First-principles data

Within transition-state theory on HSE06-D3(BJ)//r²SCAN+rVV10 (no better than guessing on published processes), the initial uptake of bis(ethylcyclopentadienyl)ruthenium after the inhibitor butylphosphonic acid (100 Pa; a full layer wherever it stays) on Cu2O(100) with 5.6 bridging OH per nm² (a model of copper's native oxide) versus methylated amorphous SiO2 (a model of SiOCH), with 2.8 Si-CH3 and 1.4 OH per nm² (precursor at 10 Pa) (remark: r2SCAN+rVV10 missed its lab check on sticking probabilities; first steps on ideal surfaces, not a film's selectivity; one patch of a glass that a learned potential made; the slab may have a lower form; this approach missed its lab check on selectivity; uptake on oxidised Cu is rough) is found to have a log₁₀(r(oxidised Cu)/r(SiOCH)), T = 150 °C of -81.3, a log₁₀(r(oxidised Cu)/r(SiOCH)), T = 250 °C of -65.6 and a log₁₀(r(oxidised Cu)/r(SiOCH)), T = 350 °C of -55.0.